DFT results

1. fifth transition state in the aqueous cleavage of the Si-N bond of Si(OSiH3)(NH2)2-NHSiH3 (a cluster model of silicon oxynitride) by acid hydrolysis with H3O⁺, 3 further explicit waters, etchant at 1 mol/L, associative path; at this point: 3 H transfers: B3LYP-D4/C-PCM Si-N distance (bond to the leaving group) 1.852 Å, magnitude of the imaginary frequency 724 cm-1